Computed values

ordered GeSe0.75S0.25 (P-1, triclinic) by r²SCAN+rVV10 => formation energy -0.2 eV per atom
Na3Ti3Mo4Si4N16 (P-3m1, trigonal) by r²SCAN => formation energy -1.1 eV per atom